Simulation summary

According to HSE06-D3(BJ)//r2SCAN+rVV10, the ligand transfer F* + CCl4 → Cl* + CFCl3, which hands Cl to a top Hf atom (originally bonded to 6 F) on (100) HfF₄ (periodic surface cell, 1.52 nm² in area) (remark: not checked against measurements) has a most strongly bound state energy found, relative to the isolated reactants of -0.47 eV and an energy of the separated products relative to the most strongly bound state found of 0.44 eV.
According to HSE06-D3(BJ)//r2SCAN+rVV10, the ligand transfer F* + SiHCl3 → Cl* + SiHFCl2, which hands Cl to a top Zn atom (originally bonded to 4 F and 1 O) on fluorinated wurtzite ZnO(101̄0) with 11.9 F/nm² (periodic surface cell, 1.34 nm² in area) (remark: not checked against measurements; the surface is metastable, as it has a lower form) has a most strongly bound state energy found, relative to the isolated reactants of -1.65 eV.
At the HSE06-D3(BJ)//r2SCAN+rVV10 level, the ligand transfer F* + Zn(C2H5)2 → C2H5* + ZnF(C2H5), which hands C2H5 to a top Al atom (originally bonded to 2 O and 2 F) on amorphous Al2O3 with 7.2 F per nm² (1.11 nm² cell) (remark: not checked against measurements; one patch of a glass that a learned potential made; the surface is metastable, as it has a lower form) shows a most strongly bound state energy found, relative to the isolated reactants of -1.43 eV and an energy of the separated products relative to the most strongly bound state found of 1.99 eV.
At the HSE06-D3(BJ)//r2SCAN+rVV10 level, the ligand transfer F* + BCl3 → Cl* + BFCl2, which hands Cl to a top Al atom (originally bonded to 5 F; already with 1 Cl in place of as many F) on α-AlF₃(011̄2) at its fivefold-coordinated site (periodic surface cell, 1.92 nm² in area) (remark: not checked against measurements) shows a most strongly bound state energy found, relative to the isolated reactants of -1.36 eV.
According to rev-vdW-DF2//r2SCAN+rVV10, the ligand transfer F* + AlCl(CH3)2 → Cl* + AlF(CH3)2, which hands Cl to a top Pb atom (originally bonded to 7 F) on β-PbF2(111) (1.35 nm² cell) (remark: not checked against measurements) has a most strongly bound state energy found, relative to the isolated reactants of -2.20 eV.